Computed values

compound  system  functional  remark  result
scandium–bismuth neutral-atom pair in isolation  lowest unrestricted SCF solution located  scalar-relativistic r²SCAN  -  2M_S at R = 1.3 Å 2; 2M_S at R = 1.4 Å 2; 2M_S at R = 1.5 Å 2; 2M_S at R = 1.6 Å 2; 2M_S at R = 2 Å 0.00; 2M_S at R = 2.2 Å 0.00
(110)-oriented silicon in which every top surface atom carries one H atom  etch step (*Si)SiF3 + HF(g) + NH3(g) → *SiH + NH3(g) + SiF4(g) (HF breaking the last Si-Si back bond, with NH3 as the proton's relay; once the site has reacted with 2 HF), lateral cell size: 1.25 nm²  HSE06-D3(BJ)//r²SCAN+rVV10 with a CCSD(T) cluster correction  not checked against measurements  E_coads (both molecules before reaction, negative when bound) -0.78 eV
monoclinic ZrO2(-111) hydroxylated to 4.5 bridged OH groups/nm²  N atom (bonded to 2 H and C, and to Zr of the surface; donating an H bond to O) of intact adsorbed aniline, adsorbed at a surface density of 0.75 × 10¹⁴ per cm²  HSE06 ΔSCF on r²SCAN+rVV10 geometries  its lab check passed, but had no case like this; a bond of the surface opens  N 1s BE (vs. E_vac of the adsorbate-free surface, one-point calibration to experiment) 404.46 eV
acid dissociation [Ga(C2H4NO2)(H2O)4]²⁺ ⇌ [Ga(C2H4NO2)(OH)(H2O)3]⁺ + H⁺ in water  ligand, in any protonation state: glycinate  PBE0-D3(BJ)/SMD//B3LYP-D4 with 12 explicit outer waters  the same calculation in ωB97M-V/SMD missed its lab check; the method's mean absolute error on like measurements is 2.2 log units  acid dissociation constant (pKa) at 25 °C 0.5
Al2O3 glass  reaction Al-O + H2 → Al-H + H-O of one molecule with one Al-O bond, one typical bond, r = 1.79 Å, θ(Al–O–Al) = 121°/129° to it, nearest neighbors of attacked Al: 5 O, of leaving O: 3 Al  r²SCAN on r²SCAN+rVV10 geometries  not checked against measurements; a learned potential made the glass; the search is unsure in glasses with a metal  reactant complex energy with respect to the isolated molecule and the empty glass 1.12 eV
the gas-phase dissociative electron attachment e⁻ + AsFBr2 → AsFBr + Br⁻  -  B2GP-PLYP-D3(BJ)//ωB97X-D3(BJ)  not checked against measurements  0 K thermochemical threshold energy -0.57 eV
otherwise unpassivated Si(001)-(2×1)  reaction F* + H* → HF(g) (recombinative desorption) at neighbouring atoms of two dimers in one row (Ge-F and Ge-H), 2.36 nm² simulation cell  r²SCAN+rVV10  -  d(F–H) at the TS (bond formed) 1.27 Å; R(Ge-H) in the transition-state geometry, bond broken 1.79 Å; R(Ge-F) in the transition-state geometry, bond broken 2.00 Å; lower bound on the imaginary frequency of the transition state 1095 cm^-1
one Pt atom on free-standing monolayer 1H-MoSe2 with O in place of one Se of the upper face  where it lands from above  r²SCAN+rVV10  this method missed its lab check  vertical displacement from the sheet midplane, upward positive 2.76 Å
gas-phase reaction WO2HI → WO2 + HI  -  CCSD(T)//PBE0-D3(BJ)  not checked against measurements  enthalpy change of the reaction at 298 K 352.5 kJ mol⁻¹
SO2 adsorbed on the amorphous SiO2 surface carrying 4.1 OH per square nanometre  adsorbed without dissociation, 0.69/nm²  r²SCAN+rVV10  this method missed its lab check; one small patch, and a learned potential made the glass; the surface is metastable, as it has a lower form; at best metastable, as a reacted form is lower in r2SCAN+rVV10  electronic adsorption energy ΔE_ads, exothermic negative -0.60 eV
In-Ga-Zn oxide (amorphous, 1:1:4 metal atomic ratio)  Ga atom (neighbours O at 1.79, 1.83, 1.87 and 1.91 Å; nearest metal Ga at 3.05 Å), no defects, quench #2  r²SCAN ΔSCF  not checked against measurements; a learned potential made the glass  Ga 2p chemical shift in binding energy, referenced to the average of all Ga sites in the defect-free film 0.24 eV
amorphous In-Ga oxide (In:Ga = 1:2)  Ga atom (neighbours O at 1.86, 1.86, 1.87 and 1.98 Å; H at 1.81 Å; nearest metal In at 2.97 Å; 1.81 Å from the defect) at interstitial H (charge -1; as H on metal; nearest metals Ga at 1.8 Å, In at 1.9 Å, In at 2.7 Å, Ga at 2.9 Å and Ga at 3.4 Å)  r²SCAN ΔSCF  not checked against measurements; a learned potential made the glass; usually not the lowest form at this charge; without the cell's charged background, about 0.2 eV higher per unit of positive charge  Ga 2p chemical shift in binding energy, referenced to the average of all Ga sites in the defect-free film -0.59 eV
the reaction Al(N(CH3)2)3* + RhCl(CO)2* → Al(N(CH3)2)3Cl* + Rh(CO)2* on Al/Rh-terminated RhAl(110)  -  rev-vdW-DF2  this method missed its lab check  activation barrier with respect to the separately adsorbed reactants 1.07 eV
In-Ga-Zn oxide (amorphous, 5:1:3 metal atomic ratio)  In atom (bonded to 6 O at 2.11 to 2.35 Å) (the 2nd highest in coupling of 3 such), no defects, quench #1  LAK on r²SCAN geometries  such values missed their lab check, which had only other elements; a learned potential made the glass  ¹¹⁵In nuclear quadrupole coupling constant (C_Q) 132 MHz
surface reaction NH3_ads + Cl_ads → NH2_ads + HCl_ads on Al-terminated Al3Ta(110)  -  harmonic transition-state theory on optB88-vdW//rev-vdW-DF2  the same calculation in rev-vdW-DF2 missed its lab check on barriers; a lower minimum lies just before the saddle  log10 of the forward rate constant in s⁻¹ at 200 °C, per site at unit coverages -0.9; log10 of the forward rate constant in s⁻¹ at 300 °C, per site at unit coverages 1.3; log10 of the forward rate constant in s⁻¹ at 400 °C, per site at unit coverages 2.9
gas-phase dissociative ionization e⁻ + MgEt2 → MgEt⁺ + C2H5 + 2 e⁻  -  B2GP-PLYP-D3(BJ)//ωB97X-D3(BJ)  not checked against measurements  0 K thermochemical threshold energy 8.66 eV